Q: What does DFT (LDA) give for monoclinic Hf₀.₅Zr₀.₅O₂ (P21/c) alloyed with Si at 6.25% of the metal sites (on a (001) polar-phase template at 0% epitaxial strain, in its own energetically favored orientation, one Hf₁₅Zr₁₅Si₂O₆₄ quasirandom configuration) (remark: not checked against measurements; the monoclinic phase is strongly distorted)?
A: The shortest lattice parameter of the pseudocubic cell is 4.979 angstrom, the median of the three pseudocubic lattice parameters is 5.135 angstrom and the longest pseudocubic axis is 5.227 angstrom.